Computed values

| compound | case | functional | remark | +2/0 CTL with respect to the VBM of Ge [eV] |
|---|---|---|---|---|
| an O vacancy with added H and F near the interface of GeO2 on Ge(001) | 0.4 Å into the amorphous GeO2 from interface 1 | HSE | one site in one model; this method missed its lab check | 0.02 |